Within r²SCAN+rVV10 with HSE06 band edges, the hexagonal WSe2(0001)/rhombohedral AlF3(10-11) heterointerface is found to have a VBO (WSe2 − AlF3) of 8.75 eV and a CBO (WSe2 − AlF3) of -0.581 eV.